Calculated properties

We ran G0W0@r2SCAN, before the exciton on RbZnCl3 [Cmc21] and found that its computed E_g (G0W0, no excitonic correction) is 7.44 eV.

When BGSe [Pc] is calculated with G0W0@r2SCAN, before the exciton, the computed E_g (G0W0, no excitonic correction) is 3.03 eV.